DFT results

diamond (C), substitutional Cd (Cd_C), charge state 0, S = 1, approximately C_3v symmetry; PBEsol on HSE06 geometries; spin population summed over all C atoms 1.77 electrons; spin population summed over all Cd atoms 0.23 electrons
4H-SiC (#186), C antisite on the Si site next to a F dopant on a C site (C_Si–F_C), 4H polytype, Si(h) and C(k) sites, q = 0, S = 1/2, symmetry ~Cs; r2SCAN on HSE06 geometries; spin population summed over all C atoms 0.74 electrons; spin population summed over all F atoms 0.01 electrons; spin population summed over all Si atoms 0.25 electrons
alpha-quartz SiO2 (P3221), C on Si's site next to interstitial Na, charge 0, spin 1/2, about C1 symmetry; PBEsol on HSE06 geometries; spin population summed over all C atoms 0.63 electrons; spin population summed over all Na atoms 0.01 electrons; spin population summed over all O atoms 0.32 electrons; spin population summed over all Si atoms 0.04 electrons
monoclinic HfO₂, C dopant on an O site next to a S dopant on an O site (C_O–S_O), S = 1/2 center of charge +1 and roughly C1 symmetry, on one O site coordinated by 3 Hf at 2.08 Å on average and another by 3 Hf at 2.08 Å on average; r2SCAN on HSE06 geometries; spin population summed over all C atoms 0.62 electrons; spin population summed over all Hf atoms 0.11 electrons; spin population summed over all O atoms 0.16 electrons; spin population summed over all S atoms 0.11 electrons
β-Si₃N₄, C dopant on a Si site next to a Ti dopant on a Si site (C_Si–Ti_Si), spin-1/2 center with charge -1, near-Cs symmetry; PBEsol on HSE06 geometries; spin population summed over all C atoms 0.06 electrons; spin population summed over all N atoms 0.13 electrons; spin population summed over all Si atoms 0.10 electrons; spin population summed over all Ti atoms 0.70 electrons
β-Ga₂O₃, C dopant on an O site next to a Ca dopant on a Ga site (C_O–Ca_Ga), defect charge 0, electron spin 1/2, O site with 3 O–Ga bonds averaging 1.91 Å and Ga site with 6 Ga–O bonds averaging 2.00 Å, symmetry approx. C1; DD-PBE0 on HSE06 geometries; spin population summed over all C atoms 0.72 electrons; spin population summed over all Ca atoms 0.04 electrons; spin population summed over all Ga atoms 0.03 electrons; spin population summed over all O atoms 0.21 electrons
bixbyite In₂O₃, C dopant on an O site (C_O), defect charge +3, electron spin 1/2, point symmetry ~C1; r2SCAN on HSE06 geometries (remark: this charge is never the stable one); spin population summed over all C atoms 0.07 electrons; spin population summed over all In atoms 0.48 electrons; spin population summed over all O atoms 0.45 electrons
monoclinic ZrO2 (P21/c), C on O's site next to Ga on Zr's site, charge +2, spin 1/2, on the O site with 3 Zr at a mean 2.09 Å, about C1 symmetry; DD-PBE0 on HSE06 geometries; spin population summed over all C atoms 0.47 electrons; spin population summed over all Ga atoms 0.03 electrons; spin population summed over all O atoms 0.29 electrons; spin population summed over all Zr atoms 0.20 electrons